[RPBE on rescaled r2SCAN geometries] PdSi in Pnma, freestanding 0.52-nm-thick (010)-oriented thin film, 3-atomic-layer film with current flowing along [100] at 300 K (remark: not checked against measurements): ballistic Landauer conductance per unit width at μ − E_F = -0.2 eV = 1.97 G₀/nm, ballistic Landauer conductance per unit width at μ − E_F = -0.1 eV = 2.23 G₀/nm, ballistic Landauer conductance per unit width at μ − E_F = +0.1 eV = 3.04 G₀/nm, ballistic Landauer conductance per unit width at μ − E_F = +0.2 eV = 3.53 G₀/nm
[PBEsol on rescaled r2SCAN geometries] Al3Cu2 in P-3m1, freestanding 0.82-nm-thick (11-20)-oriented thin film, 4-atomic-layer film with current flowing along [0001] at 300 K (remark: not checked against measurements): ballistic conductance per unit width G/W = 5.63 G₀/nm, conductance per unit cross-section in the ballistic limit = 0.532 ×10¹⁵ S/m², ballistic conductance per unit area normalised by its bulk value = 0.930, (σ/τ)/(σ/τ)_bulk at equal constant τ = 0.786
[PBEsol + non-self-consistent spin-orbit coupling on rescaled r2SCAN geometries] Al3Hf in I4/mmm, freestanding 0.66-nm-thick (001)-oriented thin film, Al3Ti-type (D022), 3 atomic planes, Al-terminated top and bottom, 300 K, transport direction [110] (remark: not checked against measurements): ballistic conductance per unit width G/W = 5.03 G₀/nm, conductance per unit cross-section in the ballistic limit = 0.587 ×10¹⁵ S/m², ballistic conductance per unit area normalised by its bulk value = 1.29, (σ/τ)/(σ/τ)_bulk at equal constant τ = 0.905
[RPBE on rescaled r2SCAN geometries] AsTa in I4_1md, freestanding 0.59-nm-thick (001)-oriented thin film, 4 atomic layers thick, inequivalent surfaces, Ta-terminated top covered by an ordered hydrogen overlayer at 8.4 atoms nm⁻², T = 300 K, current ∥ the less conductive in-plane ⟨100⟩ axis (remark: not checked against measurements; functionals differ widely on its moments): ballistic conductance per unit width G/W = 3.02 G₀/nm, conductance per unit cross-section in the ballistic limit = 0.396 ×10¹⁵ S/m², ballistic conductance per unit area normalised by its bulk value = 9.78, (σ/τ)/(σ/τ)_bulk at equal constant τ = 5.07, majority-spin fraction of the ballistic conductance = 55 %, ballistic conductance normalised by that of the bare film for the same transport direction = 0.903
[PBEsol on rescaled r2SCAN geometries] Au in Fm-3m, freestanding 1.19-nm-thick (111)-oriented thin film, 5 atomic layers thick, top surface covered by an ordered chlorine overlayer at 6.8 atoms nm⁻², T = 300 K, current ∥ [10-1] (remark: not checked against measurements; the adsorbed atoms are so close that they probably repel and overlap): ballistic conductance per unit width G/W = 10.8 G₀/nm, conductance per unit cross-section in the ballistic limit = 0.711 ×10¹⁵ S/m², ballistic conductance per unit area normalised by its bulk value = 0.774, (σ/τ)/(σ/τ)_bulk at equal constant τ = 0.529, ballistic conductance normalised by that of the bare film for the same transport direction = 0.759
[RPBE on rescaled r2SCAN geometries] Pt2Al3 in P-3m1, free-standing 1.04 nm thick (0001) film, 10 atomic layers, both faces Al-terminated and cut 0.97 Å above the next Pt layer, 300 K, current along [1-100] (remark: not checked against measurements): ballistic conductance per unit width G/W = 5.96 G₀/nm, conductance per unit cross-section in the ballistic limit = 0.439 ×10¹⁵ S/m², ballistic conductance per unit area normalised by its bulk value = 0.923, (σ/τ)/(σ/τ)_bulk at equal constant τ = 0.931
[PBEsol + non-self-consistent spin-orbit coupling on rescaled r2SCAN geometries] NbSi2 in P6_222, freestanding 0.37-nm-thick (10-10)-oriented thin film, 5 atomic layers, symmetric Si termination, as-cut d_12 = 0.66 Å to the subsurface Si layer, T = 300 K, I ∥ [0001] (remark: not checked against measurements): ballistic conductance per unit width G/W = 1.84 G₀/nm, conductance per unit cross-section in the ballistic limit = 0.388 ×10¹⁵ S/m², ballistic conductance per unit area normalised by its bulk value = 1.11, (σ/τ)/(σ/τ)_bulk at equal constant τ = 1.22
[r2SCAN on rescaled PBEsol geometries] Ni in Fm-3m, freestanding 1.1-nm-thick (110)-oriented thin film, 9-atomic-layer film with current flowing along [1-10] at 300 K (remark: not checked against measurements): ballistic conductance per unit width G/W = 21.3 G₀/nm, conductance per unit cross-section in the ballistic limit = 1.49 ×10¹⁵ S/m², ballistic conductance per unit area normalised by its bulk value = 0.880, (σ/τ)/(σ/τ)_bulk at equal constant τ = 0.917, majority-spin fraction of the ballistic conductance = 40 %